Relaxed structures from a DFT study of interstitial H near the interface of HfO2/SiO2 on Si0.75Ge0.25(001) strained to Si

They can include metastable forms and reference structures, such as a clean host or a free molecule. Learned potentials proposed many of the starting structures, and made any amorphous part.

A periodic cell (Ge22H5Hf33O130Si100, charge +1), relaxed in r2SCAN:
290
Lattice="10.8885 0 0 0 10.8885 0 1.0626 -0.3853 38.1647" pbc="T T T"
O 2.979 2.471 0.167
Si 4.077 3.729 0.232
O 8.349 8.101 0.159
Si 9.507 9.249 0.191
Si 2.044 7.059 0.27
Si 4.099 9.422 0.303
Si 7.218 6.971 0.387
Si 7.523 1.77 0.477
Si 9.15 3.539 0.535
Si 0.287 8.125 1.493
Si 8.522 0.006 1.623
Si 5.736 2.742 1.647
Si 3.073 5.439 1.597
Ge 5.608 8.168 1.691
Ge 8.324 5.378 1.767
Ge 3.031 10.838 1.831
Ge 0.077 2.682 1.878
Ge 1.581 4.195 3.028
Si 9.846 6.786 2.966
Si 1.527 9.464 3.037
Ge 7.052 9.594 3.003
Si 4.395 1.4 3.054
Si 4.329 6.739 3.102
Si 9.757 1.198 3.209
Si 6.953 4.068 3.171
Ge 2.957 2.742 4.423
Si 2.945 8.132 4.42
Ge 8.443 8.137 4.382
Si 5.679 -0.001 4.462
Si 8.377 2.676 4.461
Si 5.668 5.449 4.537
Si 0.215 5.489 4.463
Si 0.281 10.801 4.527
Si 1.613 1.345 5.836
Si 7.02 1.348 5.82
Si 4.291 4.098 5.838
Si 9.76 4.068 5.804
Si 1.58 6.816 5.804
Si 7.062 6.809 5.841
Si 4.308 9.508 5.805
Si 9.763 9.489 5.829
Si 2.987 0.013 7.198
Ge 8.392 -0.026 7.198
Si 0.234 2.712 7.195
Ge 5.64 2.701 7.193
Si 8.427 5.446 7.194
Ge 2.929 5.457 7.217
Ge 0.204 8.119 7.221
Si 5.686 8.164 7.205
Si 4.314 1.345 8.616
Si 9.768 1.352 8.57
Si 1.564 4.076 8.59
Ge 7.026 4.104 8.58
Si 4.341 6.799 8.586
Si 9.738 6.768 8.631
Ge 1.594 9.545 8.579
Si 7.03 9.509 8.602
Si 2.971 2.765 9.938
Si 5.711 0.006 9.966
Si 11.065 -0.02 9.953
Ge 8.382 2.68 9.988
Si 5.656 5.446 9.985
Si 11.112 5.421 9.984
Ge 2.986 8.156 9.994
Si 8.382 8.156 9.98
Si 1.578 1.372 11.172
Si 9.721 4.092 11.321
Si 7.006 6.808 11.326
Si 4.395 9.543 11.321
Si 7.02 1.321 11.428
Si 4.331 4.088 11.391
Si 1.579 6.784 11.354
Si 9.716 9.52 11.385
Ge 2.982 0.084 12.548
Ge 11.075 2.636 12.579
Si 2.994 5.511 12.729
Ge 8.353 5.451 12.731
Si 11.116 8.156 12.712
Si 8.354 -0.047 12.828
Si 5.682 2.708 12.797
Ge 5.701 8.174 12.78
Ge 1.579 4.053 13.909
Si 1.664 9.572 13.904
Si 4.309 1.309 14.114
Si 9.784 1.296 14.093
Si 9.763 6.827 14.108
Si 7 4.081 14.194
Si 4.25 6.894 14.206
Ge 7.049 9.504 14.379
Si 0.56 0.152 15.327
Si 2.655 2.484 15.257
Si 8.729 2.945 15.35
Si 10.941 5.192 15.266
Si 3.271 8.746 15.387
Si 5.071 10.395 15.44
Si 5.847 5.741 15.47
Si 8.266 7.813 15.648
O 1.583 1.354 15.758
O 9.839 4.077 15.817
O 7.078 6.727 15.9
H 0.83 5.802 16.362
O 3.075 3.3 16.589
O 8.19 2.166 16.677
O 11.198 10.215 16.723
H 5.318 -0.064 16.845
O 2.482 8.618 16.847
O 5.098 5.41 16.875
O 8.914 8.068 17.132
Si 1.283 9.335 17.706
O 6.488 3.563 18.012
Si 2.6 3.366 18.137
O 10.034 5.888 18.146
Si 7.859 2.712 18.169
O 1.074 3.958 18.238
Si 5.316 4.647 18.279
Si 9.792 7.475 18.374
O 11.228 8.221 18.398
O 2.695 1.88 18.736
O 9.232 3.451 18.66
O 3.835 4.204 18.804
Si 10.508 4.475 18.813
O 1.97 10.246 18.847
O 7.415 1.511 19.126
O 5.954 5.576 19.439
Si 2.071 0.745 19.686
O 8.997 7.715 19.789
O 0.569 1.274 20.032
O 6.663 10.066 20.125
Si 7.526 0.541 20.402
O 10.733 4.741 20.378
O 9.126 0.263 20.56
O 2.931 0.562 21.032
Si 6.385 5.19 20.957
Si 10.384 1.034 21.192
O 7.829 4.532 21.222
Si 9.192 7.989 21.381
Hf 5.992 8.802 21.462
O 5.28 4.156 21.577
O 6.379 6.664 21.655
O 10.363 8.958 21.717
O 7.082 1.2 21.798
O 3.246 5.755 21.802
O 10.023 2.418 22.035
Hf 9.71 4.464 21.98
O 4.139 8.23 22.02
O 9.322 6.582 22.236
O 7.853 8.573 22.203
O 2.846 3.138 22.305
Si 3.882 4.363 22.331
O 1.54 7.695 22.288
O 11.034 0.281 22.475
Si 3.004 7.183 22.507
O 5.381 10.281 22.72
Hf 3.144 1.034 22.941
O 11.286 4.819 23.287
Hf 0.685 9.235 23.261
O 2.575 9.952 23.434
Hf 7.574 6.641 23.479
Hf 6.572 0.849 23.683
O 4.901 1.965 23.725
O 1.58 1.815 23.874
O 3.832 4.598 23.989
O 6.46 5.011 23.956
Hf 10.425 1.541 24.092
O 8.399 1.988 24.145
O 8.851 4.867 24.093
O 3.336 7.205 24.184
O 5.869 7.62 24.176
Hf 1.836 3.83 24.311
Hf 4.428 9.193 24.264
O 11.455 7.831 24.797
Hf 10.422 6.038 24.869
O 8.724 7.463 24.924
O 10.621 10.603 24.867
O 6.204 10.149 25.037
Hf 7.495 3.611 25.147
Hf 5.026 5.927 25.116
O 3.703 0.347 25.189
O 10.987 3.078 25.391
O 1.369 5.483 25.608
O 6.573 1.674 25.69
Hf 4.534 2.21 25.856
O 2.706 3.015 26.038
O 5.58 4.018 26.067
Hf 2.144 7.321 26.145
O 3.702 8.778 26.166
O 6.688 6.279 26.451
O 3.751 6.028 26.647
O 9.776 6.001 26.742
O 8.588 9.779 26.658
Hf 6.804 -0.239 26.898
Hf 8.285 7.596 26.913
Hf 10.507 10.427 26.917
O 1.438 0.781 26.977
O 7.986 3.765 27.042
O 1.265 9.125 27.001
Hf 3.004 10.483 27.027
O 9.909 1.46 27.166
Hf 0.925 2.722 27.285
O 4.677 0.898 27.486
O 6.488 8.811 27.687
Hf 6.496 4.925 28.016
O 1.928 6.906 28.209
O 9.96 7.951 28.153
O 7.256 1.141 28.329
O 10.379 3.922 28.331
Hf 8.865 2.507 28.506
O 2.227 3.794 28.457
O 4.889 3.675 28.578
Hf 3.364 5.475 28.625
O 8.005 6.184 28.677
Hf 9.938 5.863 28.876
O 5.21 6.388 28.985
O 2.748 9.728 28.992
O 10.6 10.34 29.003
Hf 0.816 8.518 29.106
Hf 5.587 1.898 29.323
O 0.904 1.873 29.47
O 7.278 3.475 29.535
Hf 5.767 8.321 29.513
O 5.403 10.476 29.773
O 3.725 1.516 30.027
Hf 2.337 2.965 30.329
O 11.048 6.946 30.253
O 9.26 1.895 30.411
O 2.895 5.107 30.52
O 7.38 8.211 30.502
Hf 3.605 10.365 30.624
Hf 10.878 0.497 30.702
O 9.507 4.69 30.838
O 4.389 8.466 31.006
O 0.891 9.368 31.018
O 5.83 2.521 31.371
Hf 7.905 3.247 31.523
O 1.937 0.866 31.698
O 1.016 3.693 31.773
Si 10.543 4.524 32.053
Si 7.694 8.41 32.072
O 3.465 3.376 32.225
O 7.061 4.935 32.221
Hf 11.139 7.877 32.262
O 9.869 0.098 32.405
O 2.365 7.216 32.382
O 9.148 7.844 32.361
O 7.443 9.957 32.451
Si 4.81 2.608 32.641
Hf 2.476 5.188 32.577
O 7.785 1.707 32.769
O 11.205 5.816 32.752
O 3.194 9.842 32.805
O 6.474 7.6 32.881
Si 8.397 0.249 33.047
O 4.247 1.122 33.02
Si 2.733 0.479 33.08
O 9.678 3.623 33.142
O 4.7 5.948 33.068
Hf 4.037 7.956 33.056
Si 6.347 5.949 33.216
O 5.428 3.317 33.982
O 11.181 8.717 34.074
O 1.873 0.798 34.376
O 2.433 5.209 34.551
O 8.276 0.061 34.679
O 7.138 5.867 34.651
Si 9.917 3.466 34.79
O 3.394 7.647 34.932
O 11.464 2.958 35.061
Si 1.889 2.022 35.429
O 3.457 2.541 35.434
O 8.765 2.518 35.383
O 9.59 4.927 35.383
O 9.234 7.483 35.408
Si 5.094 2.759 35.487
Si 2.436 6.475 35.549
Si 10.746 8.131 35.498
O 6.18 1.533 35.621
Si 8.452 6.077 35.586
Si 7.798 1.236 35.672
O 11.807 6.968 35.871
O 5.404 3.697 36.797
O 10.811 9.194 36.768
O 1.729 1.421 36.929
O 2.894 5.928 37.017
O 7.856 5.983 37.108
O 8.115 0.788 37.192
H 5.816 9.653 37.29
H 10.741 3.561 37.38
H 2.28 3.717 37.764
O 4.066 7.933 38.01
Si 2.419 2.289 38.135

A periodic cell (Ge22H5Hf33O130Si100, charge -1), relaxed in r2SCAN:
290
Lattice="10.8885 0 0 0 10.8885 0 1.0626 -0.3853 38.1647" pbc="T T T"
O 2.989 2.573 0.033
O 8.349 8.094 0.134
Si 4.09 3.795 0.218
Si 9.505 9.243 0.237
Si 2.035 7.09 0.315
Si 7.18 7.004 0.425
Si 3.993 9.508 0.443
Si 7.481 1.777 0.519
Si 9.07 3.562 0.548
Si 8.502 0.005 1.641
Ge 2.61 0.174 1.565
Si 3.071 5.456 1.618
Si 0.278 8.127 1.553
Si 5.657 2.697 1.667
Ge 5.559 8.196 1.654
Ge 10.908 2.735 1.832
Ge 8.253 5.397 1.765
Si 4.245 1.263 2.951
Ge 1.572 4.174 3.03
Si 9.824 6.753 2.977
Si 1.607 9.467 3.029
Ge 7.03 9.569 3.006
Si 4.359 6.736 3.112
Si 9.793 1.19 3.188
Si 6.925 4.024 3.16
Si 5.624 0.01 4.397
Si 8.381 2.646 4.434
Ge 2.958 2.684 4.375
Si 2.937 8.103 4.409
Ge 8.426 8.121 4.372
Si 5.665 5.409 4.535
Si 0.219 5.474 4.461
Si 0.295 10.755 4.5
Si 1.597 1.325 5.816
Si 6.998 1.317 5.774
Si 9.753 4.046 5.79
Si 4.264 4.057 5.811
Si 1.588 6.793 5.801
Si 7.055 6.784 5.834
Si 4.306 9.491 5.781
Si 9.755 9.476 5.811
Si 2.981 -0.005 7.172
Ge 8.372 -0.039 7.167
Si 0.224 2.686 7.179
Ge 5.631 2.673 7.158
Ge 2.919 5.422 7.202
Si 8.425 5.427 7.181
Ge 0.2 8.102 7.197
Si 5.674 8.149 7.184
Si 9.753 1.328 8.549
Si 4.309 1.323 8.596
Si 1.557 4.049 8.579
Ge 7.013 4.079 8.554
Si 4.331 6.776 8.565
Si 9.739 6.751 8.616
Ge 1.586 9.53 8.56
Si 7.023 9.49 8.583
Si 5.704 -0.015 9.95
Si 11.056 -0.038 9.932
Si 2.966 2.74 9.922
Ge 8.372 2.661 9.964
Si 5.649 5.427 9.962
Si 11.11 5.403 9.97
Ge 2.978 8.137 9.971
Si 8.378 8.14 9.961
Si 1.57 1.351 11.158
Si 9.714 4.072 11.302
Si 1.576 6.768 11.342
Si 6.999 6.789 11.305
Si 4.384 9.524 11.305
Si 7.015 1.304 11.411
Si 4.325 4.071 11.373
Si 9.712 9.503 11.37
Ge 2.974 0.065 12.534
Ge 11.07 2.62 12.562
Ge 8.349 5.437 12.708
Si 2.992 5.494 12.716
Si 11.112 8.142 12.7
Si 8.352 -0.061 12.813
Si 5.676 2.691 12.78
Ge 5.694 8.154 12.76
Ge 1.575 4.035 13.899
Si 1.657 9.557 13.902
Si 4.303 1.293 14.1
Si 9.78 1.284 14.085
Si 9.757 6.811 14.094
Si 6.997 4.068 14.175
Si 4.248 6.877 14.198
Ge 7.044 9.487 14.361
Si 2.653 2.468 15.244
Si 10.934 5.177 15.247
Si 0.559 0.145 15.318
Si 8.725 2.94 15.332
Si 3.271 8.732 15.376
Si 5.068 10.378 15.423
Si 5.853 5.728 15.454
Si 8.261 7.8 15.631
O 1.584 1.342 15.772
O 9.834 4.067 15.827
O 7.078 6.711 15.917
H 0.814 5.787 16.354
O 3.08 3.279 16.59
O 8.18 2.175 16.675
O 11.199 10.217 16.731
H 5.308 -0.087 16.834
O 5.114 5.382 16.872
O 2.49 8.617 16.855
O 8.911 8.058 17.128
Si 1.287 9.333 17.697
Si 2.605 3.357 18.128
O 6.484 3.542 18.073
Si 7.866 2.703 18.167
O 1.078 3.949 18.246
O 10.034 5.886 18.166
Si 5.316 4.64 18.28
Si 9.794 7.478 18.363
O 11.23 8.22 18.401
O 9.236 3.444 18.674
O 2.696 1.879 18.753
O 3.833 4.2 18.807
Si 10.512 4.469 18.811
O 1.965 10.238 18.86
O 7.452 1.484 19.12
O 5.944 5.58 19.445
Si 2.069 0.738 19.689
O 9.006 7.725 19.791
O 0.567 1.267 20.045
O 6.667 10.065 20.142
Si 7.532 0.54 20.411
O 10.739 4.728 20.382
O 9.127 0.251 20.603
O 2.925 0.562 21.044
Si 6.388 5.193 20.955
Si 10.39 1.032 21.21
O 7.832 4.536 21.23
Si 9.201 7.992 21.38
Hf 5.997 8.799 21.472
O 5.285 4.16 21.587
O 6.385 6.665 21.66
O 10.368 8.959 21.737
O 7.074 1.212 21.799
O 3.25 5.761 21.812
Hf 9.718 4.465 21.981
O 4.14 8.235 22.017
O 10.031 2.418 22.052
O 9.329 6.583 22.237
O 7.861 8.572 22.209
O 2.852 3.143 22.316
Si 3.887 4.368 22.339
O 1.544 7.696 22.304
O 11.045 0.285 22.493
Si 3.01 7.19 22.516
O 5.389 10.282 22.73
Hf 3.148 1.037 22.948
O 11.292 4.821 23.294
Hf 0.691 9.239 23.277
O 2.583 9.954 23.445
Hf 7.585 6.645 23.482
Hf 6.578 0.855 23.687
O 4.906 1.969 23.729
O 1.588 1.82 23.885
O 3.837 4.606 23.996
O 6.468 5.019 23.958
Hf 10.433 1.545 24.113
O 8.859 4.874 24.102
O 8.407 1.99 24.151
O 3.348 7.216 24.191
O 5.878 7.63 24.175
Hf 1.842 3.835 24.322
Hf 4.436 9.203 24.278
O 11.463 7.838 24.812
Hf 10.43 6.044 24.88
O 8.733 7.47 24.928
O 10.629 10.605 24.881
O 6.214 10.159 25.046
Hf 5.036 5.934 25.123
O 3.712 0.351 25.195
Hf 7.5 3.617 25.152
O 10.998 3.084 25.403
O 1.381 5.491 25.613
O 6.581 1.683 25.692
Hf 4.542 2.213 25.864
O 2.717 3.021 26.045
O 5.587 4.025 26.065
Hf 2.155 7.327 26.162
O 3.713 8.785 26.178
O 6.698 6.29 26.452
O 3.762 6.036 26.651
O 8.593 9.791 26.667
O 9.79 6.016 26.75
Hf 6.806 -0.227 26.913
Hf 8.297 7.607 26.924
Hf 10.514 10.431 26.938
O 1.448 0.787 26.979
O 7.998 3.779 27.04
O 1.279 9.133 27.013
Hf 3.011 10.488 27.046
O 9.918 1.467 27.173
Hf 0.939 2.728 27.308
O 4.693 0.899 27.486
O 6.493 8.823 27.695
Hf 6.512 4.938 28.025
O 1.951 6.923 28.219
O 9.972 7.971 28.157
O 7.269 1.16 28.33
O 10.391 3.938 28.33
Hf 8.88 2.52 28.52
O 2.243 3.808 28.46
O 4.907 3.691 28.576
Hf 3.381 5.484 28.642
O 8.018 6.205 28.677
Hf 9.951 5.875 28.896
O 5.228 6.401 28.988
O 2.759 9.752 29.01
O 10.612 10.354 29.014
Hf 0.827 8.529 29.13
Hf 5.604 1.917 29.34
O 0.915 1.889 29.461
O 7.3 3.5 29.535
Hf 5.773 8.336 29.53
O 5.427 10.505 29.782
O 3.735 1.538 30.011
Hf 2.344 2.982 30.343
O 11.067 6.952 30.25
O 9.28 1.915 30.41
O 2.909 5.116 30.524
O 7.388 8.218 30.507
Hf 3.629 10.392 30.644
Hf 10.892 0.512 30.721
O 9.526 4.714 30.833
O 4.399 8.492 31.008
O 0.881 9.38 31.033
O 5.835 2.557 31.361
Hf 7.918 3.276 31.543
O 1.951 0.883 31.681
O 1.022 3.706 31.774
Si 10.551 4.541 32.063
Si 7.705 8.418 32.081
O 3.471 3.387 32.224
O 7.063 4.965 32.209
O 9.161 7.847 32.347
Hf 11.153 7.898 32.31
O 9.874 0.125 32.408
O 2.377 7.231 32.386
O 7.463 9.968 32.441
Si 4.822 2.626 32.646
Hf 2.491 5.203 32.609
O 7.781 1.714 32.736
O 11.22 5.831 32.755
O 3.188 9.859 32.801
O 6.481 7.617 32.885
O 4.265 1.12 32.963
Si 8.399 0.267 33.058
Si 2.741 0.503 33.08
O 9.671 3.644 33.134
O 4.706 5.968 33.064
Hf 4.039 7.973 33.093
Si 6.354 5.964 33.231
O 5.449 3.333 33.969
O 11.163 8.748 34.091
O 1.874 0.846 34.351
O 2.458 5.232 34.559
O 8.261 0.083 34.676
O 7.142 5.878 34.652
Si 9.92 3.483 34.806
O 3.39 7.658 34.932
O 11.474 2.987 35.034
O 8.761 2.524 35.348
Si 1.903 2.055 35.441
O 3.471 2.573 35.373
O 9.585 4.949 35.366
O 9.226 7.499 35.39
Si 5.105 2.8 35.502
Si 10.733 8.147 35.53
O 6.18 1.561 35.608
Si 8.446 6.095 35.619
Si 2.435 6.487 35.587
Si 7.794 1.252 35.697
O 11.794 6.963 35.821
O 5.445 3.772 36.762
O 10.824 9.187 36.794
O 1.746 1.405 36.9
O 2.878 5.956 37.042
O 7.851 5.997 37.119
O 8.124 0.806 37.196
H 10.641 3.534 37.367
H 5.782 9.681 37.427
H 2.204 3.682 37.7
O 4.054 7.944 38.032
Si 2.41 2.27 38.146

A periodic cell (Ge22H5Hf33O130Si100, net moment 1 μB), relaxed in HSE06:
290
Lattice="10.8885 0 0 0 10.8885 0 1.0626 -0.3853 38.1647" pbc="T T T"
O 2.979 2.493 0.133
Si 4.072 3.74 0.244
O 8.352 8.089 0.162
Si 9.503 9.238 0.224
Si 2.031 7.071 0.3
Si 7.209 6.972 0.416
Si 4.061 9.44 0.367
Si 7.506 1.77 0.514
Si 9.126 3.53 0.569
Si 0.276 8.118 1.532
Si 8.505 -0.006 1.64
Si 3.062 5.437 1.609
Si 5.703 2.725 1.668
Ge 5.586 8.16 1.669
Ge 2.885 0.032 1.764
Ge 8.299 5.377 1.772
Ge 0.057 2.677 1.874
Si 4.353 1.36 3.049
Ge 1.567 4.182 3.037
Si 9.834 6.766 2.983
Ge 7.029 9.574 3.008
Si 4.336 6.727 3.109
Si 1.542 9.448 3.058
Si 9.763 1.176 3.212
Si 6.941 4.05 3.175
Si 5.658 0.001 4.445
Ge 2.951 2.722 4.411
Si 8.378 2.66 4.449
Si 2.937 8.114 4.416
Ge 8.426 8.125 4.377
Si 5.662 5.429 4.54
Si 0.213 5.48 4.468
Si 0.277 10.774 4.529
Si 1.603 1.332 5.832
Si 7.018 1.329 5.803
Si 4.278 4.079 5.832
Si 9.755 4.053 5.8
Si 1.585 6.799 5.805
Si 7.056 6.793 5.842
Si 4.304 9.496 5.796
Si 9.752 9.472 5.826
Si 2.984 0.001 7.184
Ge 8.385 -0.035 7.186
Si 0.228 2.696 7.186
Ge 5.635 2.682 7.173
Ge 2.924 5.44 7.211
Si 8.425 5.432 7.185
Ge 0.201 8.103 7.208
Si 5.678 8.155 7.192
Si 4.31 1.33 8.604
Si 9.763 1.338 8.56
Si 1.558 4.06 8.582
Ge 7.017 4.088 8.564
Si 4.337 6.788 8.575
Si 9.736 6.753 8.622
Ge 1.587 9.535 8.567
Si 7.024 9.497 8.59
Si 11.059 -0.032 9.936
Si 2.967 2.752 9.922
Si 5.707 -0.007 9.952
Ge 8.376 2.667 9.971
Si 5.65 5.435 9.965
Si 11.111 5.409 9.971
Ge 2.982 8.146 9.978
Si 8.379 8.145 9.961
Si 1.573 1.36 11.153
Si 9.717 4.081 11.303
Si 1.577 6.774 11.34
Si 7 6.798 11.301
Si 4.391 9.533 11.306
Si 7.015 1.309 11.413
Si 4.326 4.079 11.371
Si 9.712 9.509 11.366
Ge 2.979 0.076 12.528
Ge 11.071 2.623 12.556
Ge 8.349 5.446 12.703
Si 2.997 5.506 12.71
Si 11.112 8.148 12.691
Si 8.352 -0.058 12.807
Si 5.675 2.699 12.774
Ge 5.7 8.161 12.758
Ge 1.579 4.045 13.884
Si 1.66 9.563 13.884
Si 4.305 1.302 14.093
Si 9.78 1.286 14.074
Si 9.756 6.821 14.084
Si 6.996 4.076 14.163
Si 4.252 6.886 14.191
Ge 7.048 9.492 14.355
Si 2.652 2.475 15.233
Si 10.929 5.181 15.229
Si 0.561 0.149 15.3
Si 8.72 2.941 15.317
Si 5.856 5.734 15.448
Si 3.274 8.742 15.358
Si 5.07 10.384 15.407
Si 8.265 7.805 15.628
O 1.581 1.349 15.732
O 9.826 4.071 15.783
O 7.081 6.72 15.889
H 0.803 5.783 16.341
O 3.065 3.283 16.576
O 8.177 2.179 16.656
O 11.209 10.222 16.706
H 5.313 -0.084 16.816
O 2.495 8.63 16.831
O 5.123 5.386 16.861
O 8.915 8.059 17.117
Si 1.295 9.344 17.679
O 6.483 3.541 18.044
Si 7.866 2.709 18.15
Si 2.596 3.366 18.118
O 1.077 3.967 18.235
O 10.049 5.9 18.155
Si 5.319 4.637 18.267
Si 9.804 7.487 18.355
O 11.237 8.233 18.374
O 9.231 3.463 18.635
O 2.679 1.89 18.739
O 3.834 4.201 18.782
Si 10.51 4.479 18.801
O 1.974 10.25 18.834
O 7.46 1.496 19.109
O 5.946 5.565 19.436
Si 2.064 0.744 19.674
O 9.024 7.738 19.78
O 0.559 1.253 20.032
O 6.661 10.073 20.119
Si 7.528 0.543 20.396
O 10.719 4.719 20.371
O 9.121 0.254 20.592
O 2.921 0.575 21.024
Si 6.374 5.191 20.953
Si 10.384 1.028 21.199
O 7.814 4.538 21.237
Si 9.195 7.987 21.374
Hf 5.99 8.799 21.444
O 5.267 4.169 21.583
O 6.366 6.664 21.648
O 7.066 1.208 21.782
O 3.238 5.769 21.815
O 10.351 8.951 21.761
O 10.026 2.413 22.039
Hf 9.703 4.464 21.975
O 4.143 8.237 22.021
O 9.314 6.576 22.221
O 7.846 8.558 22.184
O 2.842 3.156 22.317
Si 3.875 4.378 22.34
O 1.548 7.714 22.297
O 11.038 0.284 22.482
Si 3.008 7.199 22.515
O 5.409 10.264 22.723
Hf 3.128 1.045 22.93
O 11.267 4.814 23.294
Hf 0.692 9.245 23.276
O 2.588 9.965 23.433
Hf 7.569 6.643 23.469
Hf 6.571 0.856 23.671
O 4.887 1.95 23.715
O 1.574 1.831 23.867
O 3.83 4.61 23.994
O 6.459 5.02 23.966
Hf 10.427 1.554 24.094
O 8.397 1.996 24.144
O 8.844 4.876 24.092
O 3.342 7.221 24.188
O 5.87 7.62 24.183
Hf 1.832 3.842 24.32
Hf 4.436 9.202 24.269
O 11.454 7.841 24.806
Hf 10.416 6.047 24.87
O 8.72 7.456 24.92
O 10.627 10.622 24.876
O 6.206 10.168 25.042
Hf 5.03 5.93 25.129
O 3.699 0.351 25.202
Hf 7.489 3.62 25.154
O 10.993 3.078 25.399
O 1.366 5.497 25.599
O 6.566 1.69 25.671
Hf 4.529 2.207 25.846
O 2.705 3.02 26.035
O 5.576 4.023 26.071
Hf 2.146 7.329 26.155
O 3.697 8.789 26.167
O 6.687 6.286 26.461
O 3.747 6.04 26.652
O 9.777 6.016 26.744
O 8.596 9.786 26.66
Hf 6.812 -0.227 26.901
Hf 8.292 7.599 26.918
Hf 10.515 10.443 26.929
O 1.444 0.787 26.99
O 7.978 3.773 27.048
O 1.27 9.135 27.012
Hf 3.006 10.488 27.044
O 9.918 1.472 27.183
Hf 0.928 2.726 27.301
O 4.684 0.914 27.483
O 6.5 8.832 27.698
Hf 6.503 4.939 28.03
O 1.934 6.916 28.211
O 9.966 7.954 28.158
O 7.255 1.162 28.321
O 10.38 3.934 28.331
Hf 8.867 2.522 28.518
O 2.234 3.8 28.461
O 4.9 3.701 28.599
Hf 3.37 5.482 28.635
O 8.012 6.2 28.676
Hf 9.945 5.877 28.885
O 5.211 6.41 28.986
O 2.756 9.739 29.008
O 10.608 10.345 29.006
Hf 0.819 8.526 29.117
Hf 5.593 1.913 29.333
O 0.908 1.886 29.481
O 7.287 3.486 29.545
Hf 5.773 8.341 29.526
O 5.408 10.496 29.77
O 3.732 1.532 30.026
Hf 2.342 2.979 30.34
O 11.055 6.954 30.252
O 9.261 1.899 30.409
O 2.892 5.109 30.521
O 7.382 8.232 30.515
Hf 3.618 10.386 30.639
Hf 10.879 0.504 30.711
O 9.524 4.691 30.85
O 4.408 8.496 31.02
O 0.874 9.375 31.024
O 5.839 2.532 31.378
Hf 7.915 3.26 31.541
O 1.945 0.867 31.696
O 1.03 3.702 31.786
Si 10.557 4.529 32.068
Si 7.707 8.422 32.082
O 3.48 3.392 32.22
O 7.068 4.945 32.235
Hf 11.149 7.888 32.289
O 9.873 0.117 32.41
O 2.383 7.228 32.389
O 9.161 7.854 32.35
O 7.462 9.965 32.465
Si 4.816 2.617 32.648
Hf 2.491 5.202 32.594
O 11.224 5.825 32.747
O 7.796 1.713 32.761
O 3.198 9.856 32.808
O 6.493 7.61 32.889
O 4.247 1.127 32.995
Si 8.407 0.262 33.063
Si 2.736 0.49 33.086
O 4.72 5.971 33.077
Hf 4.047 7.969 33.082
O 9.693 3.636 33.155
Si 6.365 5.964 33.234
O 5.428 3.315 33.988
O 11.168 8.724 34.09
O 1.876 0.82 34.37
O 2.454 5.236 34.555
O 8.278 0.078 34.687
O 7.152 5.882 34.661
Si 9.929 3.473 34.811
O 3.406 7.659 34.939
O 11.477 2.968 35.066
Si 1.899 2.03 35.445
O 3.466 2.543 35.419
O 8.777 2.518 35.375
O 9.59 4.931 35.39
O 9.244 7.482 35.414
Si 5.1 2.765 35.504
Si 10.748 8.137 35.524
O 6.191 1.545 35.618
Si 8.458 6.083 35.616
Si 2.449 6.49 35.571
Si 7.806 1.246 35.694
O 11.818 6.976 35.855
O 5.412 3.705 36.801
O 10.819 9.183 36.795
O 1.742 1.417 36.927
O 2.89 5.947 37.034
O 7.861 5.985 37.122
O 8.121 0.81 37.206
H 5.78 9.658 37.344
H 10.699 3.525 37.398
H 2.254 3.709 37.763
O 4.033 7.949 38.038
Si 2.414 2.283 38.153
